First-principles data

MoCrSe6 (Pm) | vdW-DF (remark: doubtful) | density of states within about 0.2 eV of the Fermi level: 0.276 states/eV per atom
Be2SbTaAs4 (Pmm2) | MACE-MPA-0 (machine-learned potential) | volume: 22 Å³ per atom